Simulation summary

- Ga3InAs4 [Amm2, No. 38]: WC mixing enthalpy with respect to P42/mnm InAs and P42/mnm GaAs 14.67 meV/atom
- GaInAs2 [Cmmm, No. 65]: B1WC (remark: doubtful: it includes the strain energy of another functional's geometry) mixing enthalpy with respect to P42/mnm InAs and P42/mnm GaAs 11.42 meV/atom